r²SCAN+rVV10 run on W(110) (clean surface), reaction HfCp(NMe2)3 → C11H22HfN3* + H* (by C-H scission; HfCp(NMe2)3 = (cyclopentadienyl)tris(dimethylamido)hafnium) at a full inhibitor layer of bis(dimethylamino)dimethylsilane (bound by SiMe2(NMe2)2 → SiC4H12N* + C2H6N*; 1.3 per nm²), less one molecule per cell,, 1.48 nm² of surface per supercell (remark: an unconfirmed saddle) finished: q_B(reacting C, TS) from Bader charge analysis = -0.58 e, q_B(reacting H, TS) from Bader charge analysis = -0.17 e
r²SCAN+rVV10 run on Ru(0001) (clean surface), reaction Ru(EtCp)2 → C14H17Ru* + H* (by C-H scission; Ru(EtCp)2 = bis(ethylcyclopentadienyl)ruthenium) at a full inhibitor layer of hexafluoroacetylacetone (enol) (bound by Hhfac → C5HO2F6* + ½ H2; 2.5 per nm²), 1.57 nm² of surface per supercell (remark: the inhibitors move aside, over an unknown barrier) finished: q_B(reacting C, TS) from Bader charge analysis = -0.16 e, q_B(reacting H, TS) from Bader charge analysis = -0.02 e